Calculated properties

| crystal | space group | system | theory | remark | result |
|---|---|---|---|---|---|
| Ru | P63/mmc | Sc on Ru's site | r²SCAN | - | relaxation volume (216-site supercell) 5.2 Å³; distance from the defect atom to the nearest Ru atom 2.70 Å; Bader charge of the Sc defect atom 1.50 e |
| quartz (silicon dioxide) | No. 154 | Cr_Si, charge +1, spin 1/2, about C2 symmetry, nucleus: O with 1 Cr at 1.68 Å and 1 Si at 1.69 Å, 1.68 Å from the atom with the most spin, mean of 2 alike | DD-PBE0 on HSE06 geometries | - | isotropic ¹⁷O hyperfine coupling a 2.69 MHz; axial ¹⁷O hyperfine coupling b (A∥ = a + 2b) -11.2 MHz; quadrupole coupling eQVzz/h of ¹⁷O -4.33 MHz; net spin on the atom (in its Voronoi cell) -0.014 electrons |
| reaction Co(CO)* → Co* + CO* on Si-terminated CoSi2(111) precovered with 2.7 Co per nm² | - | supercell area of 1.12 nm² | optB88-vdW//rev-vdW-DF2 | the same calculation in rev-vdW-DF2 missed its lab check on clean surfaces' barriers; only an estimate, as no saddle converged | activation barrier from the adsorbed reactant 1.09 eV; energy of the transition state less that on the clean surface, both relative to the gas -0.29 eV |
| β-gallia | No. 12 | (F_O + V_Ga) complex, charge -1, spin 1/2, on the Ga site with 4 O at a mean 1.84 Å and the O site with 3 Ga at a mean 1.91 Å, about Cs symmetry, nucleus: O with 4 Ga at 1.88 to 2.10 Å, 2.73 Å from the atom with the most spin, mean of 2 alike | r²SCAN on HSE06 geometries | - | quadrupole coupling eQVzz/h of ¹⁷O -2.15 MHz; net spin on the atom (in its Voronoi cell) 0.030 electrons |